First-principles data

[transition-state theory on optB88-vdW//r²SCAN+rVV10 (no better than guessing on published processes)] bare W(110) versus AlN(0001), with NH2 on three in four of the top Al atoms and NH3 on the rest, initial uptake of tetrakis(dimethylamido)hafnium after the inhibitor aniline (100 Pa; a layer with a one-molecule gap in each cell wherever it stays), precursor at 10 Pa (remark: r2SCAN+rVV10 missed its lab check on sticking probabilities; first steps on ideal surfaces, not a film's selectivity; this approach missed its lab check on selectivity; uptake on W(110) may be too high): log10 of the uptake rate on W(110) over that on AlN (150 °C) = 7.1, log10 of the uptake rate on W(110) over that on AlN (250 °C) = 7.3, log10 of the uptake rate on W(110) over that on AlN (350 °C) = 7.4